Computed values

When a Rh atom occupying a Dy lattice site in bixbyite dysprosium oxide (at the 8a Wyckoff position with 6 O nearest neighbours, average distance 2.28 Å) is calculated with HSE06, the zero phonon line (electron capture at charge +1) is 3.68 eV, the relaxation energy (electron capture at charge +1) is 0.81 eV, the mean phonon energy (electron capture at charge +1) is 69 meV, the lower bound on the Huang Rhys factor (electron capture at charge +1) is 11.8, the classical barrier to nonradiative capture (electron capture at charge +1) is 2.52 eV and the emission peak if radiative (electron capture at charge +1) is 2.86 eV. We ran HSE06 on a Ti interstitial defect (Ti_i) in cadmium telluride CdTe (remark: a lower state may be missing; this method missed its lab check on levels) and found that its zero phonon line (hole capture at charge +1) is 1.17 eV, its relaxation energy (hole capture at charge +1) is 0.21 eV, its mean phonon energy (hole capture at charge +1) is 15 meV, its lower bound on the Huang Rhys factor (hole capture at charge +1) is 13.7, its classical barrier to nonradiative capture (hole capture at charge +1) is 1.10 eV and its emission peak if radiative (hole capture at charge +1) is 0.96 eV. When a Ti interstitial defect (Ti_i) in luzonite Ga3AlAs4 in P-43m (chemically ordered alloy) is calculated with HSE06 (remark: a lower state may be missing; this method missed its lab check on levels), the zero phonon line (electron capture at charge +2) is 1.05 eV, the relaxation energy (electron capture at charge +2) is 0.12 eV, the mean phonon energy (electron capture at charge +2) is 27 meV, the lower bound on the Huang Rhys factor (electron capture at charge +2) is 4.5, the classical barrier to nonradiative capture (electron capture at charge +2) is 1.74 eV and the emission peak if radiative (electron capture at charge +2) is 0.92 eV. We ran r²SCAN+rVV10 with HSE06 band edges on a Ba-on-Mo substitution (Ba_Mo) in 2H-MoTe2 (remark: not converged with the cell's size; a charge may not be stable) and found that its zero phonon line (electron capture at charge 0) is 0.85 eV, its relaxation energy (electron capture at charge 0) is 0.04 eV and its emission width at 300 K (electron capture at charge 0) is 0.11 eV. When a Co interstitial defect (Co_i) in zinc indium gallium oxide ZnInGaO4 in R3m is calculated with r²SCAN with HSE06 band edges (remark: a lower state may be missing), the zero phonon line (hole capture at charge +1) is 2.48 eV, the relaxation energy (hole capture at charge +1) is 0.71 eV, the mean phonon energy (hole capture at charge +1) is 60 meV, the lower bound on the Huang Rhys factor (hole capture at charge +1) is 11.8, the classical barrier to nonradiative capture (hole capture at charge +1) is 1.09 eV and the emission width at 300 K (hole capture at charge +1) is 0.54 eV. When a Ta interstitial defect (Ta_i) in rhombohedral LaAlO3 in R-3c is calculated with DD-RSH-CAM (remark: a lower state may be missing; the guest may have taken a host atom's site; an unsure finite-size correction; this method missed its lab check on levels), the zero phonon line (hole capture at charge +4) is 4.01 eV, the relaxation energy (hole capture at charge +4) is 0.97 eV, the mean phonon energy (hole capture at charge +4) is 64 meV, the lower bound on the Huang Rhys factor (hole capture at charge +4) is 15.1, the classical barrier to nonradiative capture (hole capture at charge +4) is 2.39 eV and the emission peak if radiative (hole capture at charge +4) is 3.04 eV. We ran DD-RSH-CAM on a Ta interstitial defect (Ta_i) in indium aluminum phosphide InAl3P4 in P-43m (chemically ordered alloy) (remark: a lower state may be missing; this method missed its lab check on levels) and found that its zero phonon line (hole capture at charge +1) is 1.38 eV, its relaxation energy (hole capture at charge +1) is 0.16 eV, its mean phonon energy (hole capture at charge +1) is 39 meV, its lower bound on the Huang Rhys factor (hole capture at charge +1) is 4.1, its classical barrier to nonradiative capture (hole capture at charge +1) is 2.33 eV and its emission peak if radiative (hole capture at charge +1) is 1.22 eV. We ran HSE06 on a Se-on-F substitution (Se_F) in rutile MgF2 (remark: not checked against measurements) and found that its zero phonon line (hole capture at charge -1) is 5.84 eV, its relaxation energy (hole capture at charge -1) is 2.02 eV, its mean phonon energy (hole capture at charge -1) is 45 meV, its lower bound on the Huang Rhys factor (hole capture at charge -1) is 45.0, its classical barrier to nonradiative capture (hole capture at charge -1) is 1.81 eV and its emission peak if radiative (hole capture at charge -1) is 3.82 eV. When a N interstitial defect (N_i) in gallium aluminum arsenide Ga7AlAs8 in F-43m (chemically ordered alloy) is calculated with DD-RSH-CAM (remark: a lower state may be missing; this method missed its lab check on levels), the zero phonon line (electron capture at charge 0) is 0.58 eV, the relaxation energy (electron capture at charge 0) is 0.42 eV, the mean phonon energy (electron capture at charge 0) is 34 meV, the lower bound on the Huang Rhys factor (electron capture at charge 0) is 12.3 and the classical barrier to nonradiative capture (electron capture at charge 0) is 0.01 eV. When a Mo-on-Zn substitution (Mo_Zn) in zinc selenide ZnSe is calculated with r²SCAN with HSE06 band edges, the zero phonon line (electron capture at charge +2) is 1.51 eV, the relaxation energy (electron capture at charge +2) is 0.35 eV, the mean phonon energy (electron capture at charge +2) is 20 meV, the lower bound on the Huang Rhys factor (electron capture at charge +2) is 17.2, the classical barrier to nonradiative capture (electron capture at charge +2) is 0.97 eV and the emission width at 300 K (electron capture at charge +2) is 0.32 eV. When an Y-on-Mg substitution (Y_Mg) in MgAl2O4 spinel in Fd-3m is calculated with r²SCAN with HSE06 band edges + a polaron self-interaction correction (remark: this method missed its lab check on levels), the zero phonon line (hole capture at charge 0) is 6.86 eV, the relaxation energy (hole capture at charge 0) is 1.04 eV, the mean phonon energy (hole capture at charge 0) is 86 meV, the lower bound on the Huang Rhys factor (hole capture at charge 0) is 12.2, the classical barrier to nonradiative capture (hole capture at charge 0) is 8.10 eV and the emission width at 300 K (hole capture at charge 0) is 0.73 eV. When a K-on-Mo substitution (K_Mo) in 3R-MoS2 in R3m is calculated with HSE06, the zero phonon line (hole capture at charge -2) is 0.69 eV, the relaxation energy (hole capture at charge -2) is 0.05 eV, the emission peak if radiative (hole capture at charge -2) is 0.64 eV and the emission width at 300 K (hole capture at charge -2) is 0.11 eV.